First-principles data

Within DFT-r2SCAN, BaSrAg2O4 (I4/mmm, No. 139) is found to have a quadrupole coupling size (O) of 9.95 MHz and a highest NQR line (O) of 2.95 MHz.
CsCdInCl6 (P312, No. 149) was studied in r2SCAN+rVV10, where its quadrupole coupling size (Cl) equals 19.2 MHz and its highest NQR line (Cl) equals 10.8 MHz.